{"formula": "FeCoSi2", "sg": "P21/m", "case": "(011) surface", "xc": "DFT-r2SCAN", "surface energy [J/m²]": 1.91}
{"formula": "La3BiO2Se", "sg": "R3m", "case": "(01-15) surface", "xc": "r²SCAN+rVV10", "remark": "may be polar", "surface energy [J/m²]": 0.59}
{"formula": "monoclinic CsF4Hg(111) surface", "sg": "C2/c, monoclinic", "xc": "r²SCAN+rVV10", "surface energy [J/m²]": 0.24}
{"formula": "LiMg2SbP", "sg": "Cmcm", "case": "(100) surface", "xc": "DFT (LDA)", "surface energy [J/m²]": 0.58}
{"formula": "AlB2-type BaGa2", "sg": "P6/mmm", "case": "(11-22) surface", "xc": "r²SCAN+rVV10", "surface energy [J/m²]": 0.89}
{"formula": "Li4Nd3Ge4", "sg": "Immm", "case": "(011) surface", "xc": "DFT-r2SCAN", "surface energy [J/m²]": 1.03}
{"formula": "monoclinic Ga8Se5Te7(11-1) surface", "sg": "Pm, monoclinic", "xc": "r²SCAN+rVV10", "remark": "perhaps lowered by a distortion", "surface energy [J/m²]": 0.52}
{"formula": "tetragonal copper aluminum oxide (CuAlO2)", "sg": "I-42d, tetragonal", "case": "(112) face", "xc": "DFT-r2SCAN", "surface energy [J/m²]": 1.30}
{"formula": "tetragonal CuGaTe4Zn2(102) surface", "sg": "I-42m, tetragonal", "xc": "DFT-r2SCAN", "surface energy [J/m²]": 0.36}
{"formula": "tetragonal S4TlY(001) surface", "sg": "I4/mcm, tetragonal", "xc": "r²SCAN+rVV10", "surface energy [J/m²]": 0.30}
{"formula": "orthorhombic CdMg2Sb6Sr3Zn3(001) surface", "sg": "Pnma, orthorhombic", "xc": "DFT-r2SCAN", "surface energy [J/m²]": 0.48}
{"formula": "Sc3BeB3S", "sg": "P3m1", "case": "(10-13) surface", "xc": "DFT-r2SCAN", "surface energy [J/m²]": 1.62}